DFT results

an O vacancy with added 2 F near the interface of Al2O3 on cation-terminated In0.5Ga0.5As(001), 0.1 Å into the In0.5Ga0.5As from interface 1, the upper cation-terminated (001) face of In0.5Ga0.5As against Al2O3; HSE06 (remark: one site in one model; shallow levels aren't counted; a nearby site is lower; a lower state of another sort isn't counted); stable charge state across the In0.5Ga0.5As band gap 0.00 e